| Crystal | Space group | System | experiment | Method | Remark | Result |
|---|---|---|---|---|---|---|
| AlBaGeSr | No. 38 | - | - | HSE06 | - | computed band-gap energy 0.00 eV |
| GaKSSe | No. 12 | - | - | r2SCAN+rVV10 | without LO-TO splitting | highest Γ-point phonon frequency 341 1/cm |
| MgCd3Zn2Se6 | P1 | - | - | r2SCAN+rVV10 | - | electron effective mass 0.13 mₑ |
| AgKSSeZn | No. 2 | using the KAgCdSeS cell parameters | - | DD-r2SCANH | - | computed minimum direct energy gap 3.993 eV |
| Li4SrSb2 | R-3m | - | - | PET-MAD-S 1.6 (machine-learned potential) | - | heat of formation -0.92 eV atom⁻¹ |
| MgAl2O4 | Cmcm | - | - | rigid-ion Morse (force field) | - | relative total energy (Fd-3m phase taken as zero) 5.73 meV atom⁻¹ |
| Al5As3In2Sb4 | No. 160 | pressurized to 1 GPa | - | r2SCAN | - | mean atomic volume 27.7 Å3/atom |
| KLi2RbSe2 | No. 99 | biaxially strained by +3% in the (110) plane | - | HSE06 | - | computed minimum direct energy gap 3.138 eV |
| Au3CuNi6Zn2 | No. 12 | - | - | mBEEF | - | magnetization M 0.28 Bohr magnetons per atom |
| ClKLi2Se | No. 107 | - | - | r2SCAN | - | hole eff. mass (directional harmonic avg.) 1.549 mₑ |
| Ca3P4Ru4Sr | No. 107 | - | - | r2SCAN | - | DOS within ~0.4 eV of EF 0.511 states/eV per atom; max. Γ phonon freq. (computed cell) 388.8 1/cm |
| CaK2S4Sn2 | No. 12 | biaxially strained by +2.4% in the (100) plane | - | PBEsol | - | computed band-gap energy 1.05 eV |
| bismuth tellurobromide | No. 11 | - | - | PET-MAD-S 1.6+D3(BJ) (machine-learned potential) | - | lowest Γ-point phonon frequency excluding acoustic modes (imaginary reported as negative) 28.46 1/cm |
| Ni3Si | Pm-3m | - | band gap = 0 eV (metallic, no gap) | HSE12s | - | computed band-gap energy 0.00 eV |
| beta1-AlCu3 | - | biaxially strained by +1% in the (111) plane | unstrained AlCu3 (β1, BiF3 type, Fm-3m): a = 5.84 Å (listed for 300-600 C) | r2SCAN | - | a 5.813 Å; ρ 7.359 g/cm³; mean nearest-neighbour (NN) spacing 2.493 Å; shortest Cu–neighbor distance in the first coordination shell 2.493 Å; distance from copper to the furthest atom in its first coordination sphere 2.525 Å; (111) out-of-plane strain -0.409 % |
| ordered In0.2Al0.8Sb | No. 44 | - | - | r2SCAN | without LO-TO splitting | highest Γ-point phonon frequency 321 1/cm |
| S2SeSr4Te | No. 47 | - | - | LDA | doubtful: it includes the strain energy of another functional's geometry | heat of formation -2.05 eV atom⁻¹ |
| Al3Co2 | No. 139 | - | - | PBEsol | - | heat of formation -0.49 eV atom⁻¹ |
| C3HfSn2 | No. 156 | - | - | rev-vdW-DF2 | - | electron effective mass 0.54 mₑ |
| NaO | P-6m2 | - | - | CAM-B3LYP | - | computed band-gap energy 6.82 eV |
| ordered In1.5Al0.5Se3 | No. 8 | - | - | HSE06+D3(BJ) | - | computed minimum direct energy gap 1.350 eV; hole eff. mass (directional harmonic avg.) 0.824 mₑ |
| Hg4ZnS5 | I-4m2 | - | - | SevenNet-0 (machine-learned potential) | - | mean atomic volume 25.6 Å3/atom |
| 3R-silver aluminate | - | +1.5% shear, axes [0001] and [11-20] | - | PBEsol | - | ε(0) 10.8 |
| AsRbSn | No. 160 | - | - | PBEsol | - | Debye temperature from elastic constants 196.5 K |